{"formula": "Co2Ni2Be3P", "sg": "P-4m2, No. 115", "xc": "DFT (r2SCAN)", "energy of formation [eV per atom]": -0.39}
{"formula": "BaRh2Ga", "sg": "P63/mmc", "xc": "r2SCAN+rVV10", "volume [Å³ per atom]": 23.4}
{"formula": "Ta3Ru2Ir5Cu10", "sg": "P4/mmm, No. 123", "case": "nonmagnetic calculation", "xc": "DFT-PBE", "density [g/cm³]": 14.23, "cohesive energy [eV/atom]": 5.73, "states at Fermi level [per eV per atom]": 0.44}
{"formula": "BaCoON", "sg": "P31, No. 144", "xc": "r2SCAN+rVV10", "volume [Å³ per atom]": 16.3}